Computed values

Compound  Space group  Case  Functional  Remark  Formation energy per atom [eV atom⁻¹]
Sr2TiNbO6  P4/mmm  -  r²SCAN  doubtful: it includes the strain energy of another functional's geometry  -3.29
AlB$_{3}$N$_{3}$As  P3m1  -  LDA  doubtful: it includes the strain energy of another functional's geometry  -0.38
Al$_{3}$B$_{2}$As$_{5}$  R3m  -  PBEsol  -  -0.07
GaAuTe$_{2}$  P3m1  -  PBE  -  -0.16
GaIn$_{2}$SeS$_{3}$  P3m1  -  r2SCAN+rVV10  doubtful: it includes the strain energy of another functional's geometry  -0.65
Ge$_{2}$C$_{3}$  R3m  -  SCAN  doubtful: it includes the strain energy of another functional's geometry  0.83
MoHf$_{2}$WS$_{5}$Se$_{3}$  Pm  -  r2SCAN+D3(BJ)  -  -1.09
V2ZnAl  P4/mmm  -  SevenNet-l3i5 (machine-learned potential)  -  -0.12
NaGaSe2  I4/mcm  -  BLYP  doubtful: it includes the strain energy of another functional's geometry  -0.86
PdSeS  Pca21  -  LAK  doubtful: it includes the strain energy of another functional's geometry  -0.31
tetragonal NiTb4Sb  P4/mcc  -  PBE  -  -0.45
Ni$_{3}$PtSi$_{4}$  Pmc2$_{1}$  -  PBE+rVV10L  doubtful: it includes the strain energy of another functional's geometry  -0.56
Ga5AlN6  R3  -  r2SCAN+D3(BJ)  doubtful: it includes the strain energy of another functional's geometry  -0.82
RbLaSn2O6  P4/mmm  -  PBE  -  -2.09
HfPI  P3m1  -  PET-MAD-S 1.6+D3(BJ) (machine-learned potential)  -  -1.05
AlGaNiPd  P4mm  -  SevenNet-l3i5 (machine-learned potential)  doubtful: it relaxed to a cell whose proportions differ from the given one's by over 8%  -0.62
HgAgPS$_{3}$  Cc  -  LDA  -  -0.26
SnSi$_{2}$Ge$_{3}$  I$\bar{4}$m2  -  r²SCAN  doubtful: it includes the strain energy of another functional's geometry  0.07
TiSnS2Se2  -  sheet  rSCAN  doubtful: it includes the strain energy of another functional's geometry  -0.84
CsGeClI$_{2}$  Pmmm  -  PET-OMat-S (machine-learned potential)  -  -1.09
PbGeSTe  R3m  -  rSCAN  doubtful: it includes the strain energy of another functional's geometry  -0.30
PdPtFe$_{2}$  Pmmm  -  PBEsol  -  -0.14
ordered VSi$_{0.5}$Ge$_{0.5}$  Pmmm  -  PBE  -  -0.19
Ni$_{4}$Sb$_{3}$S$_{5}$  R3  -  r²SCAN  -  -0.32